First-principles data

formula	symmetry	case	method	result
tetragonal RbLaSn₂O₆	No. 123	(100)-plane biaxial strain: +0.75%	GGA-PBEsol	calculated band-gap energy 1.19 eV
orthorhombic Eu₂Ge₅N₈	No. 31	-	PBE+U	magnetic moment per atom 0.93 μB per atom